According to r2SCAN with hybrid band edges, the GaN/a-Al₀.₉Sn₀.₁O₀.₉₄N₀.₄ interface (remark: a learned potential made the glass; this method failed a lab check: barrier for electrons) has a conduction band offset (Al₀.₉Sn₀.₁O₀.₉₄N₀.₄ minus GaN) of 0.675 eV.
At the r2SCAN with HSE06 band edges level, the Hf₃Rh₅/AlN(000-1) contact (remark: this method failed its lab check) shows a Schottky barrier to the conduction band of 2.37 eV and a Schottky barrier to the valence band of 3.24 eV.
At the r2SCAN with HSE06 band edges level, TiAl2 on CdTe(001) (remark: this method failed its lab check) shows a Schottky barrier to the conduction band of 0.37 eV and a Schottky barrier to the valence band of 0.87 eV.
According to r2SCAN with HSE06 band edges, the VNi₃/β-Ga₂O₃(001) contact (remark: this method failed its lab check) has a Schottky barrier to the conduction band of 0.19 eV and a Schottky barrier to the valence band of 4.00 eV.
At the r2SCAN+rVV10 with HSE06 band edges level, cubic TiW(110) [bcc (110)]/orthorhombic Ag₂SiO₃(011) (remark: this method failed a lab check: a barrier's change between two metals on one substrate) shows a Schottky barrier to the conduction band of 0.00 eV and a Schottky barrier to the valence band of 2.02 eV.
According to r2SCAN with hybrid band edges, the 4H-SiC/a-Y₀.₇Zr₀.₃O₁.₆₅ interface (remark: a learned potential made the glass; this method failed a lab check: barrier for electrons) has a conduction band offset (Y₀.₇Zr₀.₃O₁.₆₅ minus 4H-SiC) of 0.376 eV.
According to r2SCAN+rVV10 with HSE06 band edges, Cd(0001) on BaWO4(001) (scheelite structure) has a Schottky barrier to the conduction band of 1.88 eV.
According to r2SCAN with hybrid band edges, the 4H-SiC/a-Si₀.₆Lu₀.₄O₁.₈ interface (remark: a learned potential made the glass; this method failed a lab check: barrier for electrons) has a conduction band offset (Si₀.₆Lu₀.₄O₁.₈ minus 4H-SiC) of 1.597 eV.
According to r2SCAN+rVV10 with HSE06 band edges, P4/mbm V3B2(100) on P-421m BaS3(100) (remark: this method failed a lab check: a barrier's change between two metals on one substrate) has a Schottky barrier to the conduction band of 0.67 eV and a Schottky barrier to the valence band of 1.78 eV.
According to r2SCAN+rVV10 with HSE06 band edges, cubic YZn(111)/trigonal Mg₄Ta₂O₉(0001) (remark: this method failed a lab check: a barrier's change between two metals on one substrate) has a Schottky barrier to the conduction band of 0.75 eV and a Schottky barrier to the valence band of 5.13 eV.
According to r2SCAN+rVV10 with HSE06 band edges, TiSi₂(001) (Fddd)/tetragonal PbTiO₃(100) (remark: this method failed a lab check: a barrier's change between two metals on one substrate) has a Schottky barrier to the conduction band of 0.59 eV and a Schottky barrier to the valence band of 2.27 eV.
According to r2SCAN+rVV10 with HSE06 band edges, monolayer ZrS2 on Cr(100) (remark: the sheet didn't stay whole; this method failed a lab check: a barrier's change between two contacts, against spectra) has a Schottky barrier to the conduction band of 0.762 eV and a Schottky barrier to the valence band of 1.224 eV.